First-principles data

With PET-OMAD-S (machine-learned potential), we obtain for Au1 Pb2 Sr1 (Cmcm) a highest zone-center phonon frequency of the computed cell of 131.7 cm-1.